PBEsol ΔSCF on r²SCAN+rVV10 geometries gives a surface Zr atom (bonded to 6 O, and to N of the adsorbate; 1.9 Å below the adsorbate-free surface's top heavy atom) beside the adsorbed product of the step O-H* + Hf(NEtMe)4 → O-Hf(NEtMe)3* + HNEtMe on hydroxyl-terminated monoclinic ZrO2 (-111) (terminal OH: 2.3 nm⁻², bridging OH: 2.3 nm⁻², H2O: 2.3 nm⁻²) (at a coverage of 0.75/nm²) (remark: its lab check passed, but had no case like this; its calibration, in a metal, may not carry over; the product may have lower forms; less sure for a transition metal in a compound) a BE(Zr 3d5/2) relative to E_vac of the surface prior to adsorption (single-line experimental calibration) of 185.85 eV.
rev-vdW-DF2 predicts that the Al(CH3)2Cl* → Al(CH3)Cl* + CH3* step on Al-terminated θ-CuAl2(001) at a pre-coverage of 2.2 Me2NCH2CH(Me)O per nm² (1.83 nm² cell, dmap: 1-dimethylamino-2-propoxide) (remark: the surface itself rearranges; the layer rearranges into a higher form than its reference, and a lower one may exist; getting through the layer probably has a higher barrier) has a transition-state Al–C bond length for the bond being broken of 2.66 Å, an imaginary frequency of the transition state (magnitude, rigid slab) of 57 cm⁻¹, a Bader charge on the adsorbate in the transition state (net) of -1.38 e and a ZPE correction to the forward barrier of -0.06 eV.
harmonic transition-state theory on RPBE//rev-vdW-DF2 predicts that the reaction Rh(EtCp)(cod)* → Rh(EtCp)* + cod* on Rh(111) precovered with 5.7 NH per nm² (1.57 nm² cell, cod: 1,5-cyclooctadiene) (remark: the barrier may be too high, as the path starts above the reactants' lowest state; DFT didn't follow the whole path; may be too fast, as any rise to the separated fragments isn't counted) has a log10 of the probability of reaction per impinging gas molecule at 300 °C, provided the layer does not block it of -36.7.
r²SCAN+rVV10 on r²SCAN geometries gives the recoil ejection of F from the surface of (110)-oriented Si slab terminated with one H per top atom and then given 4.8 F-for-H substitutions per nm² (primary knock-on atom F, 0.01 Å deeper than the outermost atom, 1 F–Si bond to the slab, directed along the normal toward vacuum, 1.25 nm² cell, 0 K) (remark: the same calculation in r2SCAN missed its lab check on differences between elements' cohesive energies) a ΔE for removal of neutral F to infinity (all atoms frozen) of 5.82 eV.
LAK on r²SCAN geometries gives an O atom (bonded to 2 Ga and 1 Zn; 3.02 Å from the defect) at an O vacancy with one H 2.2 Å away (charge -1; as H on metal; the missing O was bonded to 2 Ga and 2 Zn; the metals nearest to the vacant site are Ga at 1.4 Å, Ga at 1.6 Å, Zn at 2.1 Å, Zn at 2.6 Å and Zn at 2.7 Å) in a-GaZnO (Ga:Zn = 1:1) (remark: such values missed their lab check; a learned potential made the glass; metals trap two of the electrons) a NQCC C_Q for ¹⁷O of 5.21 MHz.
HISS gives C on O's site with added H near the interface of amorphous Al2O3 on bixbyite In2O3(001) (0.4 Å into the amorphous Al2O3 from interface 1) (remark: one site in one model; includes a wider rearrangement of the stack; the passivant doesn't stay bonded at the defect; an unsure charge correction; not checked against measurements) a H binding energy at fixed charge state q = +5 (free-atom reference, positive = bound) of 5.18 eV.
CCSD(T)//ωB97X-D3(BJ) predicts that MoO2Br2 + CH3CH2OH → MoO2(CH3CH2O)Br + HBr (gas-phase protonolysis) (remark: the same calculation in ωB97M-V missed its lab check on activation energies; its basis overbinds saddles with such heavy atoms, so the barrier is probably too low) has an enthalpy of the singlet transition state relative to the separated reactants at 298 K of 24.5 kJ mol⁻¹.
r²SCAN on HSE06 geometries predicts that a substitutional beryllium impurity at the boron site adjacent to a substitutional beryllium impurity at the boron site in hexagonal boron nitride (at the measured lattice, charge -1, spin 1/2, about C2 symmetry, nucleus: B with 3 N at 1.41 to 1.47 Å, 2.86 Å from the atom with the most spin, mean of 2 alike) (remark: in a test radical the isotropic part was over 25% off the all-electron value) has a ¹¹B isotropic HFCC of -4.13 MHz and a dipolar hyperfine coupling T of ¹¹B (A∥ = a_iso + 2T) of 0.55 MHz.
PBEsol on HSE06 geometries predicts that antisite gallium on the arsenic sublattice adjacent to antisite arsenic on the gallium sublattice in ZB gallium arsenide (charge -1, spin 1/2, about C3v symmetry, nucleus: As with 1 Ga at 2.49 Å and 3 As at 2.52 to 2.53 Å, part of the defect, 2.52 Å from the atom with the most spin) (remark: this charge is never the stable one) has a quadrupole coupling constant e²qQ/h of ⁷⁵As of -148 MHz and a local spin population from Voronoi analysis of 0.142 electrons.
r2SCAN predicts that interstitial N next to a vacancy of Cu in Cu in Fm-3m has a relaxation volume V_rel calculated with a supercell of 216 lattice sites of 3.8 Å³, a nearest defect atom–Cu distance of 1.89 Å, an offset of the N atom from the centre of the vacant lattice site of 1.64 Å and a Bader charge of the N defect atom of -1.16 e.
HSE06 gives the polar Pca2₁ phase of Hf0.5Zr0.5O2 with 18.8 cat.% Tb and compensating vacancies on 4.69% of O sites (fully relaxed (zero stress), one Hf13Zr13Tb6O61 SQS realization, single ferroelectric domain, Voigt axes 1 ∥ long lattice vector and 3 ∥ P counted from fluorite) (remark: not checked against measurements; the polar phase is strongly distorted; a more distorted form of the stress-free polar phase is lower) a piezoelectric strain coefficient d33 of -0.5 pm/V, a piezoelectric strain coefficient d31 of 0.7 pm/V, a piezoelectric strain coefficient d32 of -1.1 pm/V, a piezoelectric strain coefficient d15 of 0.1 pm/V, a piezoelectric strain coefficient d24 of 9.2 pm/V and an effective thin-film piezoelectric constant d33,f, clamped in plane, along c of -0.75 pm/V.
r2SCAN gives an O atom (of a hydroxyl; neighbours Zn at 1.94 Å (which has 4 O), Zn at 2.03 Å (4 O), In at 2.49 Å (4 O); H at 0.979 Å; 0.98 Å from the defect) at interstitial H (charge -1; as a hydroxyl; nearest metals Zn at 2.3 Å, Zn at 2.4 Å, In at 3.0 Å, Ga at 3.0 Å and In at 3.0 Å) in amorphous InGaZnO4 (cooled at 270 K/ps) (remark: such values missed their lab check; a learned potential made the glass; metals trap two of the electrons, and in HSE06 such forms are almost never as stable as charge +1) a NQCC C_Q for ¹⁷O of -5.45 MHz and a η_Q of 0.35.
r²SCAN on HSE06 geometries predicts that a substitutional scandium impurity at the aluminum site adjacent to a substitutional lithium impurity at the aluminum site in wurtzite aluminum nitride (charge +1, spin 3/2, about Cs symmetry, nucleus: Al with 4 N at 1.85 to 1.91 Å, 1.91 Å from the atom with the most spin, mean of 2 alike) has a quadrupole coupling constant C_Q(²⁷Al) of 4.41 MHz and a local spin population from Voronoi analysis of -0.004 electrons.
rev-vdW-DF2 gives SiH2Cl2 on PF3-covered, Si-terminated Mo3Si(110) (PF3 coverage 3.7 nm⁻²) (1.35 nm² of surface per periodic cell) (remark: the layer rearranges into a higher form than its reference, and a lower one may exist; an adsorbed state may be short-lived) a net charge of the adsorbed species by Bader analysis of -0.39 e, an adsorbate-induced work function change of 0.04 eV and a highest-frequency harmonic mode of the adsorbate of 1582 cm⁻¹.
LAK on r²SCAN geometries predicts that a Zn atom (bonded to 4 O; 3.89 Å from the defect) at interstitial H (charge -1; as a hydroxyl; nearest metals Zn at 2.4 Å, In at 2.6 Å, In at 2.7 Å, Ga at 2.9 Å and Zn at 2.9 Å) in amorphous In-Ga-Zn-O (In:Ga:Zn = 1:1:2) (remark: such values missed their lab check; a learned potential made the glass; it may ionize in a larger cell; metals trap two of the electrons, and in HSE06 such forms are almost never as stable as charge +1; includes a lasting rearrangement of the glass) has a ⁶⁷Zn C_Q of -28.7 MHz.
HSE06 predicts that Nb on Ge's site in diamond-cubic Ge in Fd-3m (with the pure elements as reservoirs) (remark: an unsure finite-size correction; a hybrid suits this metal reservoir poorly; not checked against measurements) has an energy of defect formation with the Fermi level at the gap centre of 2.60 eV, a ground-state defect charge for E_F − E_V = E_g/2 of -1 e, a ΔE_f(q = 0) with the Fermi energy at the VBM of 2.81 eV and a ΔE_f(q = -1) with the Fermi energy at the VBM of 2.98 eV.
HSE06 on r²SCAN+rVV10 geometries predicts that Ti-doped monoclinic Hf0.25Zr0.75O2 (P21/c) with 6.25% of cation sites substituted (no applied stress, one SQS realization with cell contents Zr23Hf7Ti2O64) (remark: not checked against measurements) has a theoretical band-gap energy (counting any defect levels) of 4.64 eV.
r2SCAN gives an oxygen vacancy in rhombohedral lanthanum aluminate in R-3c (total spin moment of 1 μB in the +1 charge state and 0 μB in the 0 charge state) (remark: such barriers missed their lab check, and real ones can be far lower) an electron capture barrier E_b (classical, CCD, initial charge state q = +1) of 0.03 eV, an electron capture barrier from Marcus theory (initial charge state +1) of 0.02 eV, a classical barrier for hole capture at charge state 0 (configuration-coordinate diagram) of 1.18 eV and a hole capture barrier from Marcus theory (initial charge state 0) of 1.29 eV.
harmonic transition-state theory on optB88-vdW//rev-vdW-DF2 predicts that the reaction RuCl4* + H* → RuCl3* + HCl* on Al-terminated RuAl(100) precovered with 16.7 H per nm² (1.07 nm² cell) (remark: the same calculation in rev-vdW-DF2 missed its lab check on clean surfaces' barriers; the layer rearranges into a higher form than its reference, and a lower one may exist; it may split as it lands; the barrier may be too high, as the path starts above the reactants' lowest state; only an estimate, as no saddle converged; may be too fast, as any rise to the separated fragments isn't counted; further bonds break past the saddle) has a log10 of the forward rate constant in s⁻¹ at 200 °C, per site at unit coverages of -29.4, a log10 of the forward rate constant in s⁻¹ at 300 °C, per site at unit coverages of -22.0 and a log10 of the forward rate constant in s⁻¹ at 400 °C, per site at unit coverages of -16.8.
binary-encounter-Bethe (BEB) theory on G0W0 levels//ωB97X-D3(BJ) predicts that gaseous SiMe2 (name: dimethylsilicon) (remark: not checked against measurements) has a total electron impact ionisation cross-section at 70 eV of 10.5 Å², a total electron impact ionisation cross-section at 100 eV of 9.89 Å², a total electron impact ionisation cross-section at 200 eV of 7.45 Å², a total electron impact ionisation cross-section at 500 eV of 4.20 Å² and a total electron impact ionisation cross-section at 1000 eV of 2.50 Å².
optB86b-vdW predicts that parallel bilayer of ZnBr2 in the CdI2 structure on PtSe2, stacking AbC–AbC (stacking listed bottom to top, anions in uppercase, layers strained to a common in-plane lattice constant) (remark: not checked against measurements; sensitive to the choice of valence shells) has a vdW gap d_vdW (atomic plane to atomic plane) of 3.131 Å.
PBE0-D3(BJ)//ωB97X-D3(BJ) predicts that the product complex of the gas-phase protolysis Rh(EtCp)(CO)2 + CH3SH → Rh(CH3S)(CO)2 + EtCpH (singlet; EtCpH: 1-ethylcyclopentadiene) (remark: not checked against measurements) has a ΔH(298 K) relative to separated reactants of 5.2 kJ mol⁻¹.
PBEsol on HSE06 geometries gives a substitutional palladium impurity at the gallium site in wurtzite gallium nitride (charge -1, spin 1, about Cs symmetry, nucleus: Ga with 4 N at 1.95 to 1.96 Å, 5.13 Å from the atom with the most spin) (remark: the isotropic part lacks core polarization) an A_iso(⁶⁹Ga) of 13.2 MHz and a b(⁶⁹Ga) (axial hf term, A∥ = a + 2b) of 0.90 MHz.
RPBE on rescaled r²SCAN geometries gives a freestanding [10-10]-oriented nanowire, 0.62 nm in diameter, of Al3Cu2 in P-3m1 (Al9Cu6 per period, 15 atoms in total) (remark: run without spin, though it may be magnetic) a DOS at E_F of 1.05 states/(eV atom).
DD-r²SCAN predicts that Lu on Hf's site next to a vacancy of O in monoclinic HfO2 in P21/c (on the O site with 3 Hf neighbours at a mean 2.08 Å, net spin 0 μB at charge +1 and 1 μB at charge 0, in a metastable form at charge 0) (remark: such values missed their lab check) has an E_rel (q = +1, from the q = 0 geometry) of 1.35 eV, a Huang–Rhys factor on the q = +1 potential energy surface, starting from the q = 0 structure of 45, an effective vibrational energy ħΩ of the charge +1 state along the +1/0 configuration coordinate of 26 meV, an E_rel (q = 0, from the q = +1 geometry) of 1.37 eV, a Huang–Rhys factor on the q = 0 potential energy surface, starting from the q = +1 structure of 44 and an effective vibrational energy ħΩ of the charge 0 state along the +1/0 configuration coordinate of 27 meV.
r²SCAN+rVV10 gives an AbC CaB-derived PtSSe/SnS2 bilayer with the upper PtSSe layer translated by 5/12 of the long diagonal, Se-Pt-S from the bottom (lateral sites named A, B, C from below, anions in upper case, cations in lower case, layers strained to a common in-plane lattice, AbC AbC at 1/3) (remark: not checked against measurements) a relative energy with respect to AbC AbC stacking of 8.59 meV per unit cell, a vdW gap d_vdW (atomic plane to atomic plane) of 3.168 Å and an electrostatic potential of the top vacuum region relative to the bottom one of -795.6 mV.
LAK on r²SCAN geometries predicts that an O atom (bonded to 1 In and 3 Zn; 2.62 Å from the defect) at interstitial H (charge -1; as H on metal; nearest metals In at 1.8 Å, Zn at 1.8 Å, Zn at 2.8 Å, Zn at 2.9 Å and Zn at 3.0 Å) in a-InZnO (In:Zn = 1:5) (remark: such values missed their lab check; a learned potential made the glass; usually not the lowest form at this charge) has a NQCC C_Q for ¹⁷O of 1.38 MHz.
r²SCAN+rVV10//rev-vdW-DF2 predicts that the reaction AlCpI* → AlI* + (Cp)* on Al-terminated D023-ZrAl3(110) (remark: the same calculation in rev-vdW-DF2 missed its lab check) has a forward barrier E_a,fwd, referenced to the adsorbed reactant of 0.37 eV.
HSE06 gives a cobalt interstitial in ordered GeSe0.75S0.25 in P-1 (ordered phase of the alloy) (remark: a lower state may be missing; a charge may not be stable; this method missed its lab check on levels) a zero-phonon transition energy for hole capture by the q = 0 defect of 1.11 eV, a reorganisation energy λ for hole capture by a centre of charge 0 of 0.52 eV, an average phonon energy for hole capture in charge state 0 of 14 meV, a Huang–Rhys factor S (lower bound, hole capture, q = 0) of 38.6, a classical nonradiative hole-trapping barrier (defect charge 0 before capture) of 0.16 eV and a luminescence peak if a centre of charge 0 captures a hole radiatively of 0.58 eV.
LC-ωPBE-D3(BJ)/SMD//B3LYP-D4 with no outer waters predicts that the ligand substitution [Ce(H2O)8]³⁺ + C6H12NO4⁻ → [Ce(C6H12NO4)(H2O)4]²⁺ + 4 H2O in water (ligand, in any protonation state: bicinate) (remark: the same calculation in ωB97M-V/SMD missed its lab check; the method's mean absolute error on like measurements is 10.4 log units) has a log10 K_assoc at T = 25 °C of 15.3.
rev-vdW-DF2//r²SCAN+rVV10 gives the ligand transfer F* + TiCl4 → Cl* + TiFCl3, which hands Cl to the added Zn atom (originally bonded to 5 F) on ZnF2(110) with one added ZnF2 unit (1.65 nm² cell) (remark: r2SCAN+rVV10 missed its lab check on barriers; a higher saddle may lie on the way; a lower path may exist; the saddle may be that of another motion) an activation barrier relative to the adsorbed state of 0.34 eV, a transition state energy with respect to the separated reactants of -1.11 eV and a reverse activation barrier relative to the adsorbed products of 0.06 eV.
LAK on r²SCAN geometries gives an In atom (bonded to 5 O; to 6 O without the defect; 2.41 Å from the defect) at an O vacancy holding one H (charge +1; as H on metal; the missing O was bonded to 3 In and 1 Zn; nearest metals In at 2.3 Å, In at 2.4 Å, In at 2.4 Å, Zn at 2.7 Å and In at 2.9 Å) in a-InZnO (In:Zn = 2:1) (remark: such values missed their lab check, which had only other elements; a learned potential made the glass; the structure isn't a minimum in HSE06; includes a lasting rearrangement of the glass) a ¹¹⁵In nuclear quadrupole coupling constant (C_Q) of -175 MHz.